Simulation summary

When cubic Laves phase TiCo$_{2}$ is calculated with DFT (r2SCAN), the phonon contribution to the Helmholtz free energy (T = 50 K) is 37 meV per atom, the phonon contribution to the Helmholtz free energy (T = 100 K) is 35 meV per atom, the phonon contribution to the Helmholtz free energy (T = 200 K) is 20 meV per atom, the phonon contribution to the Helmholtz free energy (T = 298 K) is -5 meV per atom, the phonon contribution to the Helmholtz free energy (T = 600 K) is -124 meV per atom and the phonon contribution to the Helmholtz free energy (T = 1000 K) is -340 meV per atom.
We ran DFT (r2SCAN) on the La-Au-Sn compound LaAuSn (P6$_{3}$mc, no. 186) and found that its phonon contribution to the Helmholtz free energy (T = 50 K) is 16 meV per atom, its phonon contribution to the Helmholtz free energy (T = 100 K) is 7 meV per atom, its phonon contribution to the Helmholtz free energy (T = 200 K) is -25 meV per atom, its phonon contribution to the Helmholtz free energy (T = 298 K) is -69 meV per atom, its phonon contribution to the Helmholtz free energy (T = 600 K) is -248 meV per atom and its phonon contribution to the Helmholtz free energy (T = 1000 K) is -546 meV per atom.
We ran DFT (r2SCAN) on α-Sc and found that its phonon contribution to the Helmholtz free energy (T = 50 K) is 31 meV per atom, its phonon contribution to the Helmholtz free energy (T = 100 K) is 28 meV per atom, its phonon contribution to the Helmholtz free energy (T = 200 K) is 11 meV per atom, its phonon contribution to the Helmholtz free energy (T = 298 K) is -17 meV per atom, its phonon contribution to the Helmholtz free energy (T = 600 K) is -147 meV per atom and its phonon contribution to the Helmholtz free energy (T = 1000 K) is -378 meV per atom.
We ran DFT (r2SCAN) on dolomite (CaMg(CO$_{3}$)$_{2}$) and found that its phonon contribution to the Helmholtz free energy (T = 50 K) is 106 meV per atom, its phonon contribution to the Helmholtz free energy (T = 100 K) is 105 meV per atom, its phonon contribution to the Helmholtz free energy (T = 200 K) is 98 meV per atom, its phonon contribution to the Helmholtz free energy (T = 298 K) is 85 meV per atom, its phonon contribution to the Helmholtz free energy (T = 600 K) is 16 meV per atom and its phonon contribution to the Helmholtz free energy (T = 1000 K) is -125 meV per atom.
When Ba$_{2}$SiO$_{4}$ (P2$_{1}$/m, no. 11) is calculated with DFT (r2SCAN), the phonon contribution to the Helmholtz free energy (T = 50 K) is 65 meV per atom, the phonon contribution to the Helmholtz free energy (T = 100 K) is 62 meV per atom, the phonon contribution to the Helmholtz free energy (T = 200 K) is 48 meV per atom, the phonon contribution to the Helmholtz free energy (T = 298 K) is 26 meV per atom, the phonon contribution to the Helmholtz free energy (T = 600 K) is -78 meV per atom and the phonon contribution to the Helmholtz free energy (T = 1000 K) is -270 meV per atom.
We ran DFT (r2SCAN) on the Ti-Fe-Ru-Sn compound TiFeRuSn (F$\bar{4}$3m, no. 216) and found that its phonon contribution to the Helmholtz free energy (T = 50 K) is 37 meV per atom, its phonon contribution to the Helmholtz free energy (T = 100 K) is 35 meV per atom, its phonon contribution to the Helmholtz free energy (T = 200 K) is 21 meV per atom, its phonon contribution to the Helmholtz free energy (T = 298 K) is -3 meV per atom, its phonon contribution to the Helmholtz free energy (T = 600 K) is -119 meV per atom and its phonon contribution to the Helmholtz free energy (T = 1000 K) is -332 meV per atom.
When the potassium manganese fluoride K$_{2}$MnF$_{6}$ (P6$_{3}$mc, no. 186) is calculated with r2SCAN+U, the phonon contribution to the Helmholtz free energy (T = 50 K) is 50 meV per atom, the phonon contribution to the Helmholtz free energy (T = 100 K) is 47 meV per atom, the phonon contribution to the Helmholtz free energy (T = 200 K) is 32 meV per atom, the phonon contribution to the Helmholtz free energy (T = 298 K) is 8 meV per atom, the phonon contribution to the Helmholtz free energy (T = 600 K) is -105 meV per atom and the phonon contribution to the Helmholtz free energy (T = 1000 K) is -312 meV per atom.
We ran r2SCAN+rVV10 on K$_{6}$InTe$_{4}$Cl (P6$_{3}$mc, no. 186) and found that its phonon contribution to the Helmholtz free energy (T = 50 K) is 16 meV per atom, its phonon contribution to the Helmholtz free energy (T = 100 K) is 8 meV per atom, its phonon contribution to the Helmholtz free energy (T = 200 K) is -23 meV per atom, its phonon contribution to the Helmholtz free energy (T = 298 K) is -66 meV per atom, its phonon contribution to the Helmholtz free energy (T = 600 K) is -243 meV per atom and its phonon contribution to the Helmholtz free energy (T = 1000 K) is -537 meV per atom.
When the barium rhodium molybdenum oxide Ba$_{3}$Rh$_{2}$MoO$_{9}$ (P6$_{3}$/mmc, no. 194) is calculated with DFT (r2SCAN), the phonon contribution to the Helmholtz free energy (T = 50 K) is 60 meV per atom, the phonon contribution to the Helmholtz free energy (T = 100 K) is 58 meV per atom, the phonon contribution to the Helmholtz free energy (T = 200 K) is 46 meV per atom, the phonon contribution to the Helmholtz free energy (T = 298 K) is 27 meV per atom, the phonon contribution to the Helmholtz free energy (T = 600 K) is -70 meV per atom and the phonon contribution to the Helmholtz free energy (T = 1000 K) is -254 meV per atom.
When the Co-Pd compound CoPd$_{2}$ (Immm, no. 71) is calculated with DFT (r2SCAN), the phonon contribution to the Helmholtz free energy (T = 50 K) is 28 meV per atom, the phonon contribution to the Helmholtz free energy (T = 100 K) is 25 meV per atom, the phonon contribution to the Helmholtz free energy (T = 200 K) is 6 meV per atom, the phonon contribution to the Helmholtz free energy (T = 298 K) is -25 meV per atom, the phonon contribution to the Helmholtz free energy (T = 600 K) is -162 meV per atom and the phonon contribution to the Helmholtz free energy (T = 1000 K) is -402 meV per atom.
We ran DFT (r2SCAN) on the dysprosium hafnium sulfide Dy$_{2}$HfS$_{5}$ (Pnma, no. 62) and found that its phonon contribution to the Helmholtz free energy (T = 50 K) is 37 meV per atom, its phonon contribution to the Helmholtz free energy (T = 100 K) is 33 meV per atom, its phonon contribution to the Helmholtz free energy (T = 200 K) is 17 meV per atom, its phonon contribution to the Helmholtz free energy (T = 298 K) is -10 meV per atom, its phonon contribution to the Helmholtz free energy (T = 600 K) is -134 meV per atom and its phonon contribution to the Helmholtz free energy (T = 1000 K) is -356 meV per atom.
We ran DFT (r2SCAN) on the yttrium sulfide YS$_{2}$ (P2$_{1}$/c, no. 14) and found that its phonon contribution to the Helmholtz free energy (T = 50 K) is 38 meV per atom, its phonon contribution to the Helmholtz free energy (T = 100 K) is 35 meV per atom, its phonon contribution to the Helmholtz free energy (T = 200 K) is 21 meV per atom, its phonon contribution to the Helmholtz free energy (T = 298 K) is -4 meV per atom, its phonon contribution to the Helmholtz free energy (T = 600 K) is -123 meV per atom and its phonon contribution to the Helmholtz free energy (T = 1000 K) is -339 meV per atom.
We ran DFT (r2SCAN) on Nb$_{2}$GaC MAX phase (P6$_{3}$/mmc, no. 194) and found that its phonon contribution to the Helmholtz free energy (T = 50 K) is 53 meV per atom, its phonon contribution to the Helmholtz free energy (T = 100 K) is 51 meV per atom, its phonon contribution to the Helmholtz free energy (T = 200 K) is 39 meV per atom, its phonon contribution to the Helmholtz free energy (T = 298 K) is 18 meV per atom, its phonon contribution to the Helmholtz free energy (T = 600 K) is -86 meV per atom and its phonon contribution to the Helmholtz free energy (T = 1000 K) is -280 meV per atom.
We ran DFT (r2SCAN) on CuAu-I GaAlAs$_{2}$ and found that its phonon contribution to the Helmholtz free energy (T = 50 K) is 39 meV per atom, its phonon contribution to the Helmholtz free energy (T = 100 K) is 36 meV per atom, its phonon contribution to the Helmholtz free energy (T = 200 K) is 20 meV per atom, its phonon contribution to the Helmholtz free energy (T = 298 K) is -6 meV per atom, its phonon contribution to the Helmholtz free energy (T = 600 K) is -126 meV per atom and its phonon contribution to the Helmholtz free energy (T = 1000 K) is -345 meV per atom.
When the strontium phosphide SrP (P$\bar{6}$2m, no. 189) is calculated with r2SCAN+rVV10, the phonon contribution to the Helmholtz free energy (T = 50 K) is 32 meV per atom, the phonon contribution to the Helmholtz free energy (T = 100 K) is 28 meV per atom, the phonon contribution to the Helmholtz free energy (T = 200 K) is 10 meV per atom, the phonon contribution to the Helmholtz free energy (T = 298 K) is -20 meV per atom, the phonon contribution to the Helmholtz free energy (T = 600 K) is -152 meV per atom and the phonon contribution to the Helmholtz free energy (T = 1000 K) is -387 meV per atom.
We ran r2SCAN+U on MnSiO$_{3}$ clinopyroxene and found that its phonon contribution to the Helmholtz free energy (T = 50 K) is 84 meV per atom, its phonon contribution to the Helmholtz free energy (T = 100 K) is 83 meV per atom, its phonon contribution to the Helmholtz free energy (T = 200 K) is 75 meV per atom, its phonon contribution to the Helmholtz free energy (T = 298 K) is 61 meV per atom, its phonon contribution to the Helmholtz free energy (T = 600 K) is -15 meV per atom and its phonon contribution to the Helmholtz free energy (T = 1000 K) is -169 meV per atom.
We ran DFT (r2SCAN) on the zinc molybdenum oxide ZnMo$_{2}$O$_{7}$ (P2$_{1}$, no. 4) and found that its phonon contribution to the Helmholtz free energy (T = 50 K) is 71 meV per atom, its phonon contribution to the Helmholtz free energy (T = 100 K) is 68 meV per atom, its phonon contribution to the Helmholtz free energy (T = 200 K) is 55 meV per atom, its phonon contribution to the Helmholtz free energy (T = 298 K) is 35 meV per atom, its phonon contribution to the Helmholtz free energy (T = 600 K) is -62 meV per atom and its phonon contribution to the Helmholtz free energy (T = 1000 K) is -244 meV per atom.
We ran DFT (r2SCAN) on sodalite-type Cd$_{4}$Al$_{6}$O$_{12}$S and found that its phonon contribution to the Helmholtz free energy (T = 50 K) is 76 meV per atom, its phonon contribution to the Helmholtz free energy (T = 100 K) is 74 meV per atom, its phonon contribution to the Helmholtz free energy (T = 200 K) is 65 meV per atom, its phonon contribution to the Helmholtz free energy (T = 298 K) is 48 meV per atom, its phonon contribution to the Helmholtz free energy (T = 600 K) is -36 meV per atom and its phonon contribution to the Helmholtz free energy (T = 1000 K) is -202 meV per atom.
When the silver copper iron fluoride Ag$_{2}$CuFeF$_{7}$ (C2/c, no. 15) is calculated with r2SCAN+U, the phonon contribution to the Helmholtz free energy (T = 50 K) is 42 meV per atom, the phonon contribution to the Helmholtz free energy (T = 100 K) is 38 meV per atom, the phonon contribution to the Helmholtz free energy (T = 200 K) is 20 meV per atom, the phonon contribution to the Helmholtz free energy (T = 298 K) is -7 meV per atom, the phonon contribution to the Helmholtz free energy (T = 600 K) is -132 meV per atom and the phonon contribution to the Helmholtz free energy (T = 1000 K) is -354 meV per atom.
When CuGaBrCl3 (P1) is calculated with r2SCAN+rVV10, the phonon contribution to the Helmholtz free energy (T = 50 K) is 28 meV per atom, the phonon contribution to the Helmholtz free energy (T = 100 K) is 22 meV per atom, the phonon contribution to the Helmholtz free energy (T = 200 K) is -2 meV per atom, the phonon contribution to the Helmholtz free energy (T = 298 K) is -37 meV per atom, the phonon contribution to the Helmholtz free energy (T = 600 K) is -187 meV per atom and the phonon contribution to the Helmholtz free energy (T = 1000 K) is -445 meV per atom.
We ran DFT (r2SCAN) on LiLaTiO4 (P4/nmm) and found that its phonon contribution to the Helmholtz free energy (T = 50 K) is 65 meV per atom, its phonon contribution to the Helmholtz free energy (T = 100 K) is 64 meV per atom, its phonon contribution to the Helmholtz free energy (T = 200 K) is 55 meV per atom, its phonon contribution to the Helmholtz free energy (T = 298 K) is 39 meV per atom, its phonon contribution to the Helmholtz free energy (T = 600 K) is -46 meV per atom and its phonon contribution to the Helmholtz free energy (T = 1000 K) is -216 meV per atom.
When AgHg2PO4 (Pbam) is calculated with DFT (r2SCAN), the phonon contribution to the Helmholtz free energy (T = 50 K) is 63 meV per atom, the phonon contribution to the Helmholtz free energy (T = 100 K) is 59 meV per atom, the phonon contribution to the Helmholtz free energy (T = 200 K) is 41 meV per atom, the phonon contribution to the Helmholtz free energy (T = 298 K) is 15 meV per atom, the phonon contribution to the Helmholtz free energy (T = 600 K) is -101 meV per atom and the phonon contribution to the Helmholtz free energy (T = 1000 K) is -308 meV per atom.
We ran r2SCAN+U on TmCrTeO$_{6}$ (P$\bar{3}$1c, no. 163) and found that its phonon contribution to the Helmholtz free energy (T = 50 K) is 74 meV per atom, its phonon contribution to the Helmholtz free energy (T = 100 K) is 73 meV per atom, its phonon contribution to the Helmholtz free energy (T = 200 K) is 65 meV per atom, its phonon contribution to the Helmholtz free energy (T = 298 K) is 51 meV per atom, its phonon contribution to the Helmholtz free energy (T = 600 K) is -27 meV per atom and its phonon contribution to the Helmholtz free energy (T = 1000 K) is -185 meV per atom.
When pseudobrookite Fe$_{2}$TiO$_{5}$ is calculated with r2SCAN+U, the phonon contribution to the Helmholtz free energy (T = 50 K) is 69 meV per atom, the phonon contribution to the Helmholtz free energy (T = 100 K) is 68 meV per atom, the phonon contribution to the Helmholtz free energy (T = 200 K) is 61 meV per atom, the phonon contribution to the Helmholtz free energy (T = 298 K) is 46 meV per atom, the phonon contribution to the Helmholtz free energy (T = 600 K) is -34 meV per atom and the phonon contribution to the Helmholtz free energy (T = 1000 K) is -195 meV per atom.
When NiGe$_{3}$P$_{4}$ (I$\bar{4}$2m, no. 121) is calculated with DFT (r2SCAN), the phonon contribution to the Helmholtz free energy (T = 50 K) is 48 meV per atom, the phonon contribution to the Helmholtz free energy (T = 100 K) is 45 meV per atom, the phonon contribution to the Helmholtz free energy (T = 200 K) is 33 meV per atom, the phonon contribution to the Helmholtz free energy (T = 298 K) is 12 meV per atom, the phonon contribution to the Helmholtz free energy (T = 600 K) is -93 meV per atom and the phonon contribution to the Helmholtz free energy (T = 1000 K) is -291 meV per atom.
When the strontium palladium oxide SrPd$_{3}$O$_{6}$ (Cmmm, no. 65) is calculated with DFT (r2SCAN), the phonon contribution to the Helmholtz free energy (T = 50 K) is 68 meV per atom, the phonon contribution to the Helmholtz free energy (T = 100 K) is 67 meV per atom, the phonon contribution to the Helmholtz free energy (T = 200 K) is 58 meV per atom, the phonon contribution to the Helmholtz free energy (T = 298 K) is 43 meV per atom, the phonon contribution to the Helmholtz free energy (T = 600 K) is -39 meV per atom and the phonon contribution to the Helmholtz free energy (T = 1000 K) is -203 meV per atom.
When the nickel gold fluoride NiAuF$_{6}$ (R$\bar{3}$, no. 148) is calculated with r2SCAN+U, the phonon contribution to the Helmholtz free energy (T = 50 K) is 51 meV per atom, the phonon contribution to the Helmholtz free energy (T = 100 K) is 49 meV per atom, the phonon contribution to the Helmholtz free energy (T = 200 K) is 37 meV per atom, the phonon contribution to the Helmholtz free energy (T = 298 K) is 15 meV per atom, the phonon contribution to the Helmholtz free energy (T = 600 K) is -88 meV per atom and the phonon contribution to the Helmholtz free energy (T = 1000 K) is -283 meV per atom.
When Mn$_{2}$CrV$_{3}$(PO$_{4}$)$_{6}$ (P1, no. 1) is calculated with r2SCAN+U, the phonon contribution to the Helmholtz free energy (T = 50 K) is 91 meV per atom, the phonon contribution to the Helmholtz free energy (T = 100 K) is 90 meV per atom, the phonon contribution to the Helmholtz free energy (T = 200 K) is 83 meV per atom, the phonon contribution to the Helmholtz free energy (T = 298 K) is 69 meV per atom, the phonon contribution to the Helmholtz free energy (T = 600 K) is -2 meV per atom and the phonon contribution to the Helmholtz free energy (T = 1000 K) is -149 meV per atom.
When RbMnF$_{4}$·H$_{2}$O (C2/c, no. 15) is calculated with r2SCAN+U, the phonon contribution to the Helmholtz free energy (T = 50 K) is 108 meV per atom, the phonon contribution to the Helmholtz free energy (T = 100 K) is 105 meV per atom, the phonon contribution to the Helmholtz free energy (T = 200 K) is 92 meV per atom, the phonon contribution to the Helmholtz free energy (T = 298 K) is 72 meV per atom, the phonon contribution to the Helmholtz free energy (T = 600 K) is -26 meV per atom and the phonon contribution to the Helmholtz free energy (T = 1000 K) is -206 meV per atom.
We ran DFT (r2SCAN) on YMgO(BO$_{3}$) (Pnma, no. 62) and found that its phonon contribution to the Helmholtz free energy (T = 50 K) is 86 meV per atom, its phonon contribution to the Helmholtz free energy (T = 100 K) is 85 meV per atom, its phonon contribution to the Helmholtz free energy (T = 200 K) is 78 meV per atom, its phonon contribution to the Helmholtz free energy (T = 298 K) is 64 meV per atom, its phonon contribution to the Helmholtz free energy (T = 600 K) is -12 meV per atom and its phonon contribution to the Helmholtz free energy (T = 1000 K) is -164 meV per atom.
When Mn2WSe4 (P1) is calculated with DFT (r2SCAN), the phonon contribution to the Helmholtz free energy (T = 50 K) is 29 meV per atom, the phonon contribution to the Helmholtz free energy (T = 100 K) is 25 meV per atom, the phonon contribution to the Helmholtz free energy (T = 200 K) is 5 meV per atom, the phonon contribution to the Helmholtz free energy (T = 298 K) is -26 meV per atom, the phonon contribution to the Helmholtz free energy (T = 600 K) is -164 meV per atom and the phonon contribution to the Helmholtz free energy (T = 1000 K) is -406 meV per atom.
When RbBaPO$_{4}$ (Pnma, no. 62) is calculated with DFT (r2SCAN), the phonon contribution to the Helmholtz free energy (T = 50 K) is 71 meV per atom, the phonon contribution to the Helmholtz free energy (T = 100 K) is 67 meV per atom, the phonon contribution to the Helmholtz free energy (T = 200 K) is 53 meV per atom, the phonon contribution to the Helmholtz free energy (T = 298 K) is 32 meV per atom, the phonon contribution to the Helmholtz free energy (T = 600 K) is -70 meV per atom and the phonon contribution to the Helmholtz free energy (T = 1000 K) is -259 meV per atom.